At the GW (G₀W₀@PBE) level, CdS (space group F-43m) (constrained to the CdSe lattice) shows a calculated smallest direct gap of 1.536 eV. In experiments on unstrained CdS (zincblende, F-43m), the band gap is 2.4 eV (300 K, direct).
At the r2SCAN level, LiGaNb2O6 (space group Pmm2) (under 8 GPa) shows a density of states within about 0.2 eV of the Fermi level of 0.401 states/eV per atom.
At the r2SCAN level, TiRuNi2Si8 (space group P2/m) (at 6 GPa) shows a density of states within about 0.4 eV of the Fermi level of 0.237 states/eV per atom.
At the PBEsol level, ZrTa5C6 (space group P-3m1) shows a volume of 11.2 Å³ per atom.